Simulation summary

PBEsol+D3(BJ) run on AgNCO (No. 6) finished: configurational energy (Cmcm ordering taken as zero) = 28.70 meV atom⁻¹
BLYP+D3 run on BaCaZnSe3 (Cm) (remark: doubtful: it includes the strain energy of another functional's geometry) finished: configurational energy (Cmcm ordering taken as zero) = 101.9 meV atom⁻¹